At the DFT-PBE level, the (010) surface of GaAlSb2 in Cm (4.4 Å film) shows a conduction band minimum below the vacuum level of 3.81 eV.

According to r2SCAN+SOC, a (11-20) slab of rhombohedral NaSn2As2 in R-3m, No. 166 (4.1 Å slab) has a vacuum work function of 4.34 eV.

At the WC level, a neutral Ti-site vacancy (V_Ti) in B2 TiRu (calculated in a cell of 32 atoms) shows a N(E) within ~0.4 eV of E_F of 0.388 states/eV per atom.

At the DFT-PBE level, Al incorporated on the Sn sublattice (Al_Sn) (site 1 of 3) in rhombohedral Sn3Si5 in R3m, No. 160 (1 in every 12 substituted) shows an energy of substitution of 0.15 eV.

According to MACE-MPA-0 (machine-learned potential), Se substituting for Cl in Mg2PCl in R3m (1 in 7) has an energy of substitution of -0.22 eV.

According to DFT-PBEsol, As incorporated on the Ge sublattice (As_Ge) in tetragonal Si2GeSn in P-4m2, No. 115 (1-in-8 doping, with +2.4% equibiaxial strain parallel to (001)) has a calculated energy gap between occupied and unoccupied states of 0.000 eV.

According to DFT-PBE, orthorhombic TiSiO4 in Pmn21, No. 31 has an atomic volume of 9.4 A^3/atom.

At the r2SCAN+D4 level, a 2D slab of rhombohedral In2S3 in R-3m, No. 166 (N = 2 layers) shows a conduction band minimum below the vacuum level of 5.82 eV.

At the PET-OMat-S (machine-learned potential) level, Fe2PtPd in Pmmm shows an atomic volume of 13.9 A^3/atom.

According to DFT-PBEsol, a neutral Ge-site vacancy (V_Ge) (site 1 of 2) in a sheet of GeAsSe (calculated in a cell of 24 atoms) has a conduction band minimum below the vacuum level of 4.29 eV.

According to HSE06@PBE, a (110) slab of tetragonal Cs2HgO2 in I4/mmm, No. 139 (12.8 Å slab) has a calculated minimum direct energy gap of 3.539 eV.

According to DFT-PBE, a (0001) slab of trigonal Rh3Si2 in P-3m1, No. 164 (15.1 Å slab) has a N(E) within ~0.2 eV of E_F of 0.450 states/eV per atom.

At the DFT-PBE level, the (11-20) surface of In5P2As3 in R3m (4.3 Å film) shows a conduction band minimum below the vacuum level of 3.57 eV.

At the PBEsol+D3 level, a sheet of beta-GaS in P63/mmc (2 layers) shows a conduction band minimum below the vacuum level of 3.99 eV.

At the DFT-PBE level, monoclinic RbCd4As3 in C2/m, No. 12 (remark: doubtful) shows a N(E) within ~0.4 eV of E_F of 0.077 states/eV per atom.

At the DFT-PBEsol level, the (001) surface of FeB-type TiSi in Pnma (10.0 Å film) shows a N(E) within ~0.2 eV of E_F of 0.861 states/eV per atom.

According to DFT-PBEsol, rhombohedral Pd3PtSe8 in R-3, No. 148 has a calculated density of 8.218 g cm⁻³, an average nearest-neighbour interatomic distance of 2.538 Å, a lattice parameter a of 8.666 Å, a lattice parameter c of 10.68 Å, an average distance d_avg from Pd to the 6 nearest atoms of 2.561 Å and an average distance d_avg from Pt to the 6 nearest atoms of 2.541 Å.

According to DFT-r2SCAN, a (110) slab of tetragonal YScN2 in P4/mmm, No. 123 (4.7 Å slab) has an ionization potential of 2.88 eV.

According to DFT (LDA), a sheet of Nb2W2MoS10 in Cm (2 layers) has a vacuum work function of 6.20 eV.

At the DFT-PBEsol level, cubic MgCdIn4O8 in F-43m, No. 216 shows a Debye temperature from elastic constants of 387.0 K.

According to PW91, NaCl-type AgCl has a calculated energy gap of 0.88 eV. When it is measured, the band gap is 3.2 eV (298 K).

According to DFT-PBEsol, LaAl2GaO6 in R3 has an E_f of -2.81 eV per atom.

According to DFT-PBE, cubic Si3Ge5 in P-43m, No. 215 has a calculated density of 4.124 g cm⁻³, an average nearest-neighbour interatomic distance of 2.441 Å, a lattice parameter a of 5.648 Å, an average distance d_avg from Ge to the 4 nearest atoms of 2.452 Å and an average distance d_avg from Si to the 4 nearest atoms of 2.436 Å.

At the DFT-r2SCAN level, a (001) slab of rock-salt MgS in Fm-3m, No. 225 (7.8 Å slab) shows an ionization potential of 5.80 eV.